DFT results

With DFT (r2SCAN), we obtain for a neutral N-on-C antisite defect in CHf₂N (P3̄m1) (36-atom cell) a DOS near E_F (about ±0.4 eV) of 0.263 states/eV per atom.
Calculations on the neutral O vacancy (5-fold site) in Ba₂CuHgO₄ (P4/mmm) (32-atom cell) with DFT (r2SCAN) yield a DOS near E_F (about ±0.4 eV) of 0.106 states/eV per atom.
With DFT (PBE), we obtain for body-centered cubic Ta a DOS near E_F (about ±0.4 eV) of 1.273 states/eV per atom.
Calculations on SnCdSeTe (R3m) with DFT-LDA yield a DOS near E_F (about ±0.4 eV) of 0.193 states/eV per atom.
Calculations on Zn substituting for Al (next to 9 Al and 3 Co) in Al₁₀CoMo (R3̄) (10% Zn) with DFT-LDA yield a DOS near E_F (about ±0.4 eV) of 0.364 states/eV per atom.
Calculations on Cl substituting for S (next to 1 Mo and 2 W) in TaWMo2S8 (Pmm2) (1 in 16) with r2SCAN+SOC yield a DOS near E_F (about ±0.4 eV) of 0.298 states/eV per atom.
Calculations on Sn4GeSi3 (Pm) with DFT (PBE) yield a DOS near E_F (about ±0.4 eV) of 0.121 states/eV per atom.
With DFT (PBE), we obtain for the neutral W vacancy (site 3 of 6) in MoN₇W₆ (Cm) (42-atom cell) a DOS near E_F (about ±0.4 eV) of 0.441 states/eV per atom.
Calculations on BaSrCd2 (Fm-3m) with LDA (VWN) yield a DOS near E_F (about ±0.4 eV) of 0.809 states/eV per atom.
Calculations on IrRh2Al3 (C2/m) with DFT-LDA (remark: doubtful) yield a DOS near E_F (about ±0.4 eV) of 0.283 states/eV per atom.
Calculations on Pt3Rh (Pm-3m) with DFT (r2SCAN) (remark: doubtful: the average over energy may be far from the value at the Fermi level itself, and can even change the other way) yield a DOS near E_F (about ±0.4 eV) of 1.544 states/eV per atom.
With DFT-LDA, we obtain for CuIr₃ (Pm3̄m) a DOS near E_F (about ±0.4 eV) of 1.316 states/eV per atom and a mixing energy relative to Ir and Cu in the Fm3̄m structure of 236.0 meV/atom.
With DFT (r2SCAN), we obtain for the neutral Ru vacancy in Ge₂Ru₂Th (I4/mmm) (25-atom cell) a DOS near E_F (about ±0.4 eV) of 0.492 states/eV per atom.
With DFT-LDA, we obtain for A15 AlNb₃ (Pm3̄n) (remark: doubtful: the average over energy may be far from the value at the Fermi level itself, and can even change the other way) a DOS near E_F (about ±0.4 eV) of 1.318 states/eV per atom.
With DFT (r2SCAN), we obtain for Zr substituting for Ta in MoP₃TaW (P3m1) (1 in 4) a DOS near E_F (about ±0.4 eV) of 0.378 states/eV per atom.
With DFT (r2SCAN), we obtain for P substituting for C (site 2 of 2) in C₃Ge₅ (Pmm2) (16.7% P) a DOS near E_F (about ±0.4 eV) of 0.148 states/eV per atom.